Computed values

single N atom inserted into amorphous W2C, in one cell, at the highest saddle of the easiest endless path, with nearby atoms C 1.84, W 2.05, W 2.07, W 2.11, W 2.13, W 2.59 Å away
functional: DFT (r2SCAN)
remark: a learned potential made the glass
lowest of three N normal-mode frequencies (imaginary), host fixed: 342 1/cm
second-highest of the three vibrational frequencies of N in the frozen host: 574 1/cm
N vib. freq. (highest of 3, fixed host): 619 1/cm